Simulation summary

- CsNaTe (space group P4/nmm), Na-site vacancy: r2SCAN+rVV10 with HSE06 band edges (remark: further charges may be stable) number of unpaired electrons per defect of charge 0 1, number of unpaired electrons per defect of charge -1 0.00